Computed values

Task: estimate the r2SCAN, from the optical spectrum result for monoclinic LiPd3Ge2O6 (space group C2/m, no. 12).
Answer: plasma energy of the free electrons 3.76 eV

Q: What does full matrix elements in PBEsol, on HSE06's bands give for trigonal BS (space group P-3m1, no. 164) (carriers: electrons)?
A: The electron mobility from full matrix elements is 190 cm²/(V s).

Q: What does r2SCAN give for tetragonal CaCoGe (calcium cobalt germanide) (space group P4/nmm, no. 129)?
A: The density is 4.98 g/cm³, the energy above competing phases is 73 meV/atom, the cohesive energy is 3.99 eV/atom and the states at Fermi level is 0.46 per eV per atom.

Task: estimate the r2SCAN result for the (20-21) surface of Mn3N (space group P6322).
Answer: surface energy 1.6 J/m²

Q: What does r2SCAN+rVV10, from the optical spectrum give for tetragonal intermetallic GaAl2 (space group P4/nmm, no. 129)?
A: The plasma energy of the free electrons is 11.73 eV.

Q: What does r2SCAN give for a (001) slab of tetragonal Cu2HgTiSe4 (copper mercury titanium selenide) (space group I-42m, no. 121) (remark: may be polar)?
A: The surface energy is 0.9 J/m².

Q: What does G₀W₀@r2SCAN give for monoclinic TaO(AsO4) (space group C2, no. 5) (start: r²SCAN)?
A: The least direct gap by G0W0 from r2SCAN is 6.20 eV and the excess of the least direct gap over the band gap by G0W0 from r2SCAN is 0.43 eV.

Task: estimate the r2SCAN result for hexagonal TbBeGe (terbium beryllium germanide) (space group P63/mmc, no. 194).
Answer: resistivity at 300 K 20 μΩ cm